{"compound": "MgBe₅S₂Te₄", "space_group": "P3m1", "method": "vdW-DF2", "calculated smallest direct gap [eV]": 0.996}
{"compound": "Cd₂Zn₄SOTe₄", "space_group": "C2", "method": "mBJ", "calculated smallest direct gap [eV]": 1.214}
{"compound": "NaScBi2O6", "space_group": "R3", "method": "HSE06 hybrid DFT", "calculated smallest direct gap [eV]": 1.918}
{"compound": "Hf3PbO8", "space_group": "Immm", "system": "-2% biaxial strain in the (001) plane", "method": "rev-vdW-DF2", "calculated smallest direct gap [eV]": 1.451}